Calculated properties

CaCuAs (P31m), neutral Cu-on-As antisite defect (Cu_As) (next to 3 Ca and 6 Cu), 27-atom host supercell, chemical potentials taken from the elemental phases
functional: SevenNet-0 (machine-learned potential)
formation energy: 1.69 eV

Ti₃Mo₁₃ (Amm2), neutral Mo monovacancy (V_Mo) (site 4 of 7), titanium-rich, 32 atoms/cell
functional: PBEsol
formation energy: 3.75 eV

HfTe (P-6m2), neutral Hf-on-Te antisite, 36-atom cell, Te-rich
functional: PBEsol
formation energy: 6.07 eV

PtAu2 (I4/mmm), neutral Au interstitial, 27-atom cell, Pt-rich
functional: revTPSS
remark: doubtful: it includes the strain energy of another functional's geometry
formation energy: 5.91 eV

LaAuCu₄ (F-43m), neutral La monovacancy (V_La), 24-atom host supercell, chemical potentials taken from the elemental phases
functional: LDA
remark: doubtful: it includes the strain energy of another functional's geometry
formation energy: 4.25 eV

Fe₂Co₅Si (Pbam), neutral Si-on-Fe antisite defect (Si_Fe), 32-atom host supercell, chemical potentials taken from the elemental phases
functional: HSE06
remark: doubtful: it includes the strain energy of another functional's geometry
formation energy: -0.16 eV

CdHg5Te6 (P1), neutral Te vacancy (site 1 of 6), 24-atom cell, from the pure elements
functional: PET-MAD-S 1.6 (machine-learned potential)
formation energy: 1.48 eV

RuPt₄Cu₂Al (P4/mmm), neutral Ru-on-Pt antisite defect (Ru_Pt), 32-atom host supercell, chemical potentials taken from the elemental phases
functional: SCAN+rVV10
remark: doubtful: it includes the strain energy of another functional's geometry
formation energy: 0.70 eV